Computed values

Crystal	Symmetry	Case	Functional	Result	experiment
In3NPAs	P3m1	-	DFT-PBE	crystallographic density Dx 5.407 g/cm3; avg. NN distance rNN 2.408 Å; length of lattice vector a 4.044 Å; unit-cell parameter c 10.07 Å; mean distance between the In site and its first-shell neighbors 2.488 Å	-
zinc-blende Si₀.₅Ge₀.₅	F4̄3m, #216	(001) in-plane biaxial strain of -1.5%	DFT-PBEsol	crystallographic density Dx 4.013 g/cm3; avg. NN distance rNN 2.384 Å; minimum first-shell distance around Si 2.384 Å; d_max from Si to its first coordination shell 2.384 Å; strain along the (001) plane normal 1.128 %	-
Sn2SeTe	Cm	-	DFT-r2SCAN	crystallographic density Dx 6.024 g/cm3; avg. NN distance rNN 2.906 Å; length of lattice vector a 15.04 Å; unit cell dimension b 4.372 Å; unit-cell parameter c 12.60 Å; interaxial angle β in the conventional cell 117.6 deg	-
orthorhombic FeNi₃	Pmmn, #59	-	DFT-PBE	crystallographic density Dx 8.677 g/cm3; avg. NN distance rNN 2.488 Å; length of lattice vector a 4.059 Å; unit cell dimension b 5.025 Å; unit-cell parameter c 4.352 Å; smallest separation between any nickel atom and another atom 2.485 Å	-
inverse spinel SnCd₂O₄	Imma, #74	-	DFT-r2SCAN	crystallographic density Dx 6.839 g/cm3; avg. NN distance rNN 2.119 Å; length of lattice vector a 6.430 Å; unit cell dimension b 6.477 Å; unit-cell parameter c 9.504 Å; mean distance between the Cd site and its first-shell neighbors 2.269 Å	-
trigonal ordered TiS₁.₅Se₀.₅	P3m1, #156	-	PBE+D3(BJ)	crystallographic density Dx 3.903 g/cm3; avg. NN distance rNN 2.430 Å; length of lattice vector a 3.386 Å; unit-cell parameter c 11.61 Å; mean distance d_avg of the 6 nearest atoms from the Ti site 2.444 Å	-
orthorhombic ordered HfGe₀.₅Si₀.₅O₄	Pmmm, #47	-	DFT-PBE	crystallographic density Dx 7.371 g/cm3; avg. NN distance rNN 1.948 Å; length of lattice vector a 3.034 Å; unit cell dimension b 6.574 Å; unit-cell parameter c 6.615 Å; mean distance d_avg of the 6 nearest atoms from the Hf site 2.041 Å	-
trigonal ordered ZnSe₀.₅Te₀.₅	P3m1, #156	-	DFT-PBE	crystallographic density Dx 5.285 g/cm3; avg. NN distance rNN 2.533 Å; length of lattice vector a 4.208 Å; unit-cell parameter c 6.911 Å; mean distance d_avg of the 4 nearest atoms from the Zn site 2.584 Å	-
hexagonal TiCaN₂	P6̄m2, #187	-	DFT-PBE	crystallographic density Dx 3.472 g/cm3; avg. NN distance rNN 2.188 Å; length of lattice vector a 3.791 Å; unit-cell parameter c 4.457 Å; mean distance d_avg of the 5 nearest atoms from the Ca site 2.204 Å	-
InAlPAs	P3m1	-	DFT-PBE	crystallographic density Dx 4.130 g/cm3; avg. NN distance rNN 2.488 Å; length of lattice vector a 4.114 Å; unit-cell parameter c 20.39 Å; mean distance d_avg of the 4 nearest atoms from the Al site 2.474 Å	-
zinc-blende ZnS	F4̄3m, #216	-	DFT-r2SCAN	crystallographic density Dx 4.135 g/cm3; avg. NN distance rNN 2.334 Å; length of lattice vector a 5.389 Å; smallest separation between any zinc atom and another atom 2.334 Å	density = 4.1 g/cm³ (sphalerite), a = 5.42 Å (zinc blende, 300 K)
K2BiNbO6	Fm-3m	-	DFT-PBE	crystallographic density Dx 5.634 g/cm3; avg. NN distance rNN 2.193 Å; length of lattice vector a 8.249 Å; mean distance d_avg of the 6 nearest atoms from the Bi site 2.130 Å	-
cubic GaAuK₂Cl₆	Fm3̄m, #225	-	DFT-PBEsol	crystallographic density Dx 3.701 g/cm3; avg. NN distance rNN 2.641 Å; length of lattice vector a 10.00 Å; mean distance d_avg of the 12 nearest atoms from the K site 3.538 Å	-
cubic NaMoCs₂F₆	Fm3̄m, #225	-	DFT-PBE	crystallographic density Dx 4.545 g/cm3; avg. NN distance rNN 2.337 Å; length of lattice vector a 8.999 Å; mean distance d_avg of the 6 nearest atoms from the Na site 2.416 Å	-
tetragonal InYAg₂S₄	I4̄, #82	-	DFT (LDA)	crystallographic density Dx 4.743 g/cm3; avg. NN distance rNN 2.474 Å; length of lattice vector a 5.686 Å; unit-cell parameter c 11.86 Å; mean distance d_avg of the 4 nearest atoms from the S site 2.499 Å	-
cubic ordered Mg₀.₇₅Cd₀.₂₅O	Pm3̄m, #221	(001) in-plane biaxial strain of -2%	DFT-PBEsol	crystallographic density Dx 4.992 g/cm3; avg. NN distance rNN 2.154 Å; minimum first-shell distance around Cd 2.154 Å; d_max from Cd to its first coordination shell 2.235 Å; strain along the (001) plane normal 1.685 %	-
tetragonal Ru₄AlTaTi₂	P4/mmm, #123	-	DFT-r2SCAN	crystallographic density Dx 10.11 g/cm3; avg. NN distance rNN 2.662 Å; length of lattice vector a 4.357 Å; unit-cell parameter c 6.128 Å; mean distance d_avg of the 8 nearest atoms from the Al site 2.661 Å	-
cubic Ba₂PTaO₆	Fm3̄m, #225	-	DFT-PBE	crystallographic density Dx 6.909 g/cm3; avg. NN distance rNN 2.200 Å; length of lattice vector a 8.243 Å; mean distance d_avg of the 6 nearest atoms from the P site 2.114 Å	-
gamma-Zn₈Cu₅	-	(001) in-plane biaxial strain of +1%	DFT-PBE	crystallographic density Dx 7.862 g/cm3; avg. NN distance rNN 2.553 Å; minimum first-shell distance around Cu 2.543 Å; d_max from Cu to its first coordination shell 2.857 Å; strain along the (001) plane normal -0.675 %	-
tetragonal NiCoIrSi₆	I4mm, #107	-	DFT-PBEsol	crystallographic density Dx 6.518 g/cm3; avg. NN distance rNN 2.332 Å; length of lattice vector a 3.826 Å; unit-cell parameter c 16.65 Å; mean distance d_avg of the 8 nearest atoms from the Ir site 2.445 Å	-
rhombohedral AlScO₃	R3m, #160	-	DFT-PBEsol	crystallographic density Dx 3.843 g/cm3; avg. NN distance rNN 1.911 Å; length of lattice vector a 3.206 Å; unit-cell parameter c 17.46 Å; mean distance d_avg of the 6 nearest atoms from the Sc site 2.118 Å	AlScO3 (perovskite, Pnma): density = 4.28 g/cm³
tetragonal ordered Ga₀.₅Sc₀.₅N	P4/mmm, #123	-	DFT-PBE	crystallographic density Dx 5.499 g/cm3; avg. NN distance rNN 2.203 Å; length of lattice vector a 3.115 Å; unit-cell parameter c 4.440 Å; mean distance d_avg of the 6 nearest atoms from the Ga site 2.209 Å	-
tetragonal Ni₂NBr	P4̄m2, #115	-	DFT-PBEsol	crystallographic density Dx 6.034 g/cm3; avg. NN distance rNN 1.992 Å; length of lattice vector a 3.226 Å; unit-cell parameter c 5.587 Å; mean distance d_avg of the 4 nearest atoms from the Br site 2.563 Å	-
orthorhombic ordered In₀.₇₅Al₀.₂₅P₀.₇₅Sb₀.₂₅	Pmm2, #25	-	DFT-PBEsol	crystallographic density Dx 4.651 g/cm3; avg. NN distance rNN 2.492 Å; length of lattice vector a 4.215 Å; unit cell dimension b 8.358 Å; unit-cell parameter c 5.940 Å; mean distance d_avg of the 4 nearest atoms from the P site 2.532 Å	-